DFT results

Task: estimate the r2SCAN+rVV10 result for Ca4NSbTe in Cmcm.
Answer: conduction-band effective mass 0.30 m_e

Task: estimate the BEEF-vdW result for Cs1 La1 O8 Te2 in P-3m1.
Answer: conduction-band effective mass 0.79 m_e

Q: What does vdW-DF-C09 give for O6 Pb1 Sn1 Sr2 in P2_1/c?
A: The conduction-band effective mass is 0.52 m_e.

Task: estimate the r²SCAN result for BaPtF in R-3m.
Answer: conduction-band effective mass 0.35 m_e

Q: What does GGA-PBEsol give for Al1 In1 S3 in R32?
A: The conduction-band effective mass is 0.13 m_e.

Q: What does GGA-PBEsol give for Pb4S2SeTe in R3m (remark: doubtful)?
A: The conduction-band effective mass is 0.12 m_e.

Q: What does r2SCAN+rVV10 give for Ge4 O9 Zn1 in C2?
A: The conduction-band effective mass is 0.29 m_e.

Task: estimate the r²SCAN result for H6 Ru1 Sr1 Zn1 in R3m.
Answer: conduction-band effective mass 0.85 m_e